Simulation summary

Calculations on the ligand transfer F* + B(CH3)3 → CH3* + BF(CH3)2, which hands CH3 to a top Hf atom (originally bonded to 6 F) on amorphous HfF4 (1.39 nm² cell) with r2SCAN+rVV10 (remark: one site of one small amorphous model) yield a length of the new C-Hf bond in the product of 2.18 Å.